HSE06 gives neutral antisite Nb on the Zr sublattice (NbZr) in ZrNb2N3 (R32) (48-atom supercell) a density of states within about 0.4 eV of the Fermi energy of 0.263 states/eV per atom.

N12 predicts that HfTa2Nb3N6 (P-6m2) has a density of states within about 0.4 eV of the Fermi energy of 0.235 states/eV per atom.

LDA gives Ti3Nb3C2 (Pmm2) a density of states within about 0.4 eV of the Fermi energy of 0.752 states/eV per atom.

PBEsol gives YTaN2 (R-3m) a density of states within about 0.4 eV of the Fermi energy of 0.326 states/eV per atom.

rVV10 predicts that a Nb substitutional on Hf (NbHf) in Hf2PSe2 (R-3m) (sublattice concentration 1/14) has a density of states within about 0.4 eV of the Fermi energy of 0.283 states/eV per atom.

HSE12s gives an Ag substitutional on Cu (AgCu) in ScPd2Cu (P4/mmm) (sublattice concentration 1/8) a density of states within about 0.4 eV of the Fermi energy of 0.281 states/eV per atom.

r2SCAN-L gives a Nb substitutional on Sc (NbSc) in discandium carbide (P-3m1) (sublattice concentration 1/18) a density of states within about 0.4 eV of the Fermi energy of 0.829 states/eV per atom.

TASK gives Fe6SiSnGe (P-6) a density of states within about 0.4 eV of the Fermi energy of 0.528 states/eV per atom, a spin polarization near the Fermi level of -45.91 % and a highest spin moment of any atom of 2.706 Bohr magnetons.

PBEsol gives Sc5C (R-3m) a density of states within about 0.4 eV of the Fermi energy of 1.301 states/eV per atom.

PBEsol gives MoFeRh14 (P4/mmm) a density of states within about 0.4 eV of the Fermi energy of 1.197 states/eV per atom, a spin polarization near the Fermi level of 3.39 % and a highest spin moment of any atom of 2.917 Bohr magnetons.

HSE06 predicts that a sheet of Bi3Te4 (remark: doubtful) has a density of states within about 0.4 eV of the Fermi energy of 0.376 states/eV per atom.

vdW-DF3-opt2 gives BaAg3Te3 (R-3) a density of states within about 0.4 eV of the Fermi energy of 0.599 states/eV per atom.

r2SCAN predicts that Mo4Rh2AlNi (P4/mmm) has a density of states within about 0.4 eV of the Fermi energy of 0.710 states/eV per atom and a mixing energy relative to Mo2RhAl and Mo2RhNi in the P4/mmm structure of -8.386 meV atom⁻¹.

LDA predicts that a neutral Hf vacancy (site 1 of 3) in Hf2Se3 (R-3) (30-atom cell) has a density of states within about 0.4 eV of the Fermi energy of 0.401 states/eV per atom.

HSE06 predicts that a Sc substitutional on Hf (ScHf) in HfPd2Ag (P4/mmm) (sublattice concentration 1/8) has a density of states within about 0.4 eV of the Fermi energy of 0.266 states/eV per atom.

r2SCAN+SOC predicts that Ti5Ge3N (P6_3/mcm) has a density of states within about 0.4 eV of the Fermi energy of 0.546 states/eV per atom.

PBEsol predicts that La10In3Sb3 (P-62m) has a density of states within about 0.4 eV of the Fermi energy of 1.147 states/eV per atom.

HSE06 gives a P substitutional on Te (PTe) in La2AsTe (R3m) (sublattice concentration 1/13) a density of states within about 0.4 eV of the Fermi energy of 0.450 states/eV per atom.

HSE06 predicts that YFe2AsP (Fmm2) has a density of states within about 0.4 eV of the Fermi energy of 0.268 states/eV per atom.

r2SCAN predicts that a Re substitutional on Co (ReCo) in Co2AlSi2 (P-3m1) (sublattice concentration 1/12) has a density of states within about 0.4 eV of the Fermi energy of 0.386 states/eV per atom.

optB86b-vdW gives HfZrTiTe6 (P3m1) a density of states within about 0.4 eV of the Fermi energy of 0.410 states/eV per atom.

HSE06 gives Er substituting for Sn in Ti2Sn (#194) (25% Er doping) (remark: doubtful: the cells may be in different spin or electronic states, so their differences needn't come from the stated change) a density of states within about 0.4 eV of the Fermi energy of 0.451 states/eV per atom.

HSEsol gives Lu substituting for Hf in HfTiTe4 (P2/m) (1 in 4) a density of states within about 0.4 eV of the Fermi energy of 0.169 states/eV per atom.

r2SCAN gives W substituting for V in gamma-VH2 (Fm-3m) (1 in 16) a density of states within about 0.4 eV of the Fermi energy of 0.501 states/eV per atom.

HLE17 gives NiCoAl5 (P4/mmm) a density of states within about 0.4 eV of the Fermi energy of 0.294 states/eV per atom.

optPBE-vdW predicts that a Se substitutional on Sb (SeSb) in ordered AlAs0.5Sb0.5 (C2/m) (sublattice concentration 1/18) has a density of states within about 0.4 eV of the Fermi energy of 0.363 states/eV per atom.

TM predicts that a Br substitutional on Se (BrSe) in Pt3Bi2Se2 (I2_13) (sublattice concentration 1/8) has a density of states within about 0.4 eV of the Fermi energy of 0.258 states/eV per atom.

HSEsol gives a neutral vacancy on the S sublattice (VS) (site 2 of 3) in TaPt2S3Se3 (P3m1) (36-atom supercell) a density of states within about 0.4 eV of the Fermi energy of 0.249 states/eV per atom.

TM gives Fe5Co3 (Im-3m) a density of states within about 0.4 eV of the Fermi energy of 0.493 states/eV per atom, a spin polarization near the Fermi level of -29.55 % and a highest spin moment of any atom of 2.699 Bohr magnetons.

SCAN+rVV10 gives Cu3BiS4 (I-42m) a density of states within about 0.4 eV of the Fermi energy of 0.585 states/eV per atom.

HSE06 gives Zn3In2Ge3N8 (Cmm2) a density of states within about 0.4 eV of the Fermi energy of 0.023 states/eV per atom.

r2SCAN gives an Al substitutional on Si (AlSi) (next to 6 Fe, 1 Ir and 6 Si) in Fe3IrSi4 (R3) (sublattice concentration 1/16) a density of states within about 0.4 eV of the Fermi energy of 0.434 states/eV per atom, a spin polarization near the Fermi level of -52.63 % and a total magnetic moment per cell of 13.71 Bohr magnetons.